Computed values

1. rhombohedral YB in R$\bar{3}$m: OFR2 average DOS within approximately ±0.2 eV of the Fermi level 0.799 states/eV per atom, ⟨v$_{F}$⟩ 3.123 10⁵ m/s